DFT results

- Na2PbMnBr6 (R3), neutral Na vacancy (site 1 of 2), supercell of 30 atoms: PBEsol net spin magnetisation per cell 14 μ_B, largest atomic spin magnetic moment 4.396 μ_B
- MgO2 (magnesium dioxide) (Pa-3), substitutional Ga on the Mg site, substituted fraction x = 1/16: r2SCAN+rVV10 net spin magnetisation per cell 1 μ_B, largest atomic spin magnetic moment 0.067 μ_B
- CsPH (P1), neutral H vacancy (3-fold site), supercell of 36 atoms: r2SCAN+D4 net spin magnetisation per cell 1 μ_B, largest atomic spin magnetic moment 0.233 μ_B
- Ba2LaTaO6 (R-3), substitutional Sr on the Ta site, substituted fraction x = 1/4: WC net spin magnetisation per cell 2.999 μ_B, largest atomic spin magnetic moment 0.365 μ_B
- ScGaO3 (R3), Sn substituting for Sc (site 1 of 2), 1 in 8: BEEF-vdW net spin magnetisation per cell 0.999 μ_B, largest atomic spin magnetic moment 0.299 μ_B
- MgAu2F8 (P21/c), Bi substituting for Mg, 1 in 4: PBEsol net spin magnetisation per cell 1 μ_B, largest atomic spin magnetic moment 0.544 μ_B
- Ta3TeI7 (P63mc), Se substituting for I (site 2 of 3), 1 in 28: r2SCAN+D3(BJ) net spin magnetisation per cell 1 μ_B, largest atomic spin magnetic moment 0.273 μ_B
- Sr2CoNbO6 (Fm-3m), As substituting for O, 1 in 24: r²SCAN net spin magnetisation per cell 13 μ_B, largest atomic spin magnetic moment 2.875 μ_B
- CsGdZnTe3 (Cmcm), P substituting for Te (4-fold site), 1 in 18: EV93 net spin magnetisation per cell 41 μ_B, largest atomic spin magnetic moment 6.748 μ_B
- GdNbO4 (C2/c), Cu substituting for Nb, 25% Cu: r²SCAN net spin magnetisation per cell 28 μ_B, largest atomic spin magnetic moment 6.923 μ_B
- CsRbCa2Bi2 (P4mm), neutral Rb vacancy, 24-atom cell: SOGGA11-X net spin magnetisation per cell 1 μ_B, largest atomic spin magnetic moment 0.319 μ_B
- alpha-Si3N4 (P31c), Au substituting for Si (site 2 of 2), 1 in 12: rVV10 (remark: doubtful) net spin magnetisation per cell 0.499 μ_B, largest atomic spin magnetic moment 0.092 μ_B
- orthorhombic CuGeO3 (Pmma), Sb substituting for Cu, 1 in 8: r2SCAN+D3(BJ)-ATM (remark: not the ground state) net spin magnetisation per cell 6 μ_B, largest atomic spin magnetic moment 0.724 μ_B
- SrCuO6I (P312), neutral H interstitial, 27-atom cell: r2SCAN+D3(BJ)-ATM net spin magnetisation per cell 5 μ_B, largest atomic spin magnetic moment 1.022 μ_B
- sodalite-type C4A3, substitutional Sn on the Al site, substituted fraction x = 1/12: PBEsol (remark: doubtful: the moment doesn't fit the electron count, so bands are partly filled on this k-mesh) net spin magnetisation per cell 0.750 μ_B, largest atomic spin magnetic moment 0.096 μ_B
- LiTaCoAl (F-43m), neutral Ta-on-Li antisite defect, supercell of 32 atoms: PBEsol (remark: doubtful: the moment doesn't fit the electron count, so bands are partly filled on this k-mesh) net spin magnetisation per cell 0.666 μ_B, largest atomic spin magnetic moment 0.177 μ_B